Simulation summary

TiO2 in its anatase form, (112) epilayer with +2% biaxial strain, sp. gr. C2/c; r²SCAN+rVV10 (remark: not checked against measurements); strain energy relative to the stress-free cell: 20.4 meV per formula unit; mean in-plane stress (positive if tensile): 4.7 GPa